{"formula": "substitutional F on the O site in amorphous In-Ga-O (In:Ga = 3:1)", "case": "first shell of the O site before the defect is introduced: Ga at 2.01 Å, In at 2.07, 2.08 and 2.28 Å", "xc": "DD-PBE0", "remark": "a learned potential made the glass; not checked against measurements; one site in one model", "reaction energy for filling the oxygen vacancy with ½F2 (charge state 0 → +1, Fermi level at the CBM, negative if favorable) [eV]": -3.70, "reaction energy for filling the oxygen vacancy with ½F2 (charge state +2 → +1, Fermi level at the CBM, negative if favorable) [eV]": -3.72}
{"formula": "N on O's site in amorphous Ga-Zn oxide (Ga:Zn = 1:1)", "case": "at an O site originally bonded to Ga at 1.91 Å, Zn at 1.98 Å, Zn at 2.00 Å, Zn at 2.02 Å", "xc": "HSE06 (relaxed in HSE06)", "remark": "a learned potential made the glass; not checked against measurements, and a related check on crystals missed; one site in one model", "reaction energy for filling the oxygen vacancy with ½N2 (charge state 0 → -1, Fermi level at the CBM, negative if favorable) [eV]": -0.32, "reaction energy for filling the oxygen vacancy with ½N2 (charge state +2 → -1, Fermi level at the CBM, negative if favorable) [eV]": 0.32}
{"formula": "F_O in amorphous In-Ga-Zn-O (In:Ga:Zn = 3:2:1)", "case": "on the oxygen site formerly bound to gallium at 1.91 Å, indium at 2.17 and 2.21 Å and zinc at 2.24 Å", "xc": "HISS", "remark": "a learned potential made the glass; not checked against measurements; one site in one model", "reaction energy for filling the oxygen vacancy with ½F2 (charge state 0 → +1, Fermi level at the CBM, negative if favorable) [eV]": -4.96, "reaction energy for filling the oxygen vacancy with ½F2 (charge state +2 → +1, Fermi level at the CBM, negative if favorable) [eV]": -4.85}
{"formula": "nitrogen-on-oxygen substitutional defect in InGaZnO4 (amorphous, low density, 5.53 g/cm³)", "case": "O site, original bond lengths Ga–O 1.86 Å, Zn–O 1.94 Å, In–O 2.32 and 2.40 Å", "xc": "HSE06", "remark": "a learned potential made the glass; not checked against measurements, and a related check on crystals missed; one site in one model", "reaction energy for filling the oxygen vacancy with ½N2 (charge state 0 → -1, Fermi level at the CBM, negative if favorable) [eV]": 0.29, "reaction energy for filling the oxygen vacancy with ½N2 (charge state +2 → -1, Fermi level at the CBM, negative if favorable) [eV]": 0.13}
{"formula": "F on O's site in amorphous In-Ga-Zn oxide (In:Ga:Zn = 5:1:6)", "case": "at an O site originally bonded to Zn at 1.94 Å, Zn at 1.97 Å, Zn at 2.03 Å, In at 2.10 Å", "xc": "HSE06 (relaxed in HSE06)", "remark": "a learned potential made the glass; not checked against measurements; one site in one model", "reaction energy for filling the oxygen vacancy with ½F2 (charge state 0 → +1, Fermi level at the CBM, negative if favorable) [eV]": -4.85, "reaction energy for filling the oxygen vacancy with ½F2 (charge state +2 → +1, Fermi level at the CBM, negative if favorable) [eV]": -4.29}
{"formula": "N_O in amorphous In-Ga-Zn-O (In:Ga:Zn = 1:4:1)", "case": "O site originally coordinated by three Ga atoms at 1.83, 1.92 and 2.15 Å", "xc": "HSE06 (relaxed in HSE06)", "remark": "a learned potential made the glass; not checked against measurements, and a related check on crystals missed; one site in one model", "reaction energy for filling the oxygen vacancy with ½N2 (charge state 0 → -1, Fermi level at the CBM, negative if favorable) [eV]": -0.54, "reaction energy for filling the oxygen vacancy with ½N2 (charge state +2 → -1, Fermi level at the CBM, negative if favorable) [eV]": -0.91}
{"formula": "F_O in amorphous In-Ga-Zn-O (In:Ga:Zn = 10:1:1)", "case": "O site originally coordinated by three In atoms at 2.01, 2.12 and 2.14 Å", "xc": "HSE06", "remark": "a learned potential made the glass; not checked against measurements; one site in one model", "reaction energy for filling the oxygen vacancy with ½F2 (charge state 0 → +1, Fermi level at the CBM, negative if favorable) [eV]": -4.02, "reaction energy for filling the oxygen vacancy with ½F2 (charge state +2 → +1, Fermi level at the CBM, negative if favorable) [eV]": -4.31}
{"formula": "Cl_O in amorphous In-Ga-Zn-O (In:Ga:Zn = 2:1:2)", "case": "first shell of the O site before the defect is introduced: Ga at 1.82 Å, In at 2.17, 2.27 and 2.31 Å", "xc": "HSE06 (relaxed in HSE06)", "remark": "a learned potential made the glass; not checked against measurements; one site in one model", "reaction energy for filling the oxygen vacancy with ½Cl2 (charge state 0 → +1, Fermi level at the CBM, negative if favorable) [eV]": -1.25, "reaction energy for filling the oxygen vacancy with ½Cl2 (charge state +2 → +1, Fermi level at the CBM, negative if favorable) [eV]": -1.32}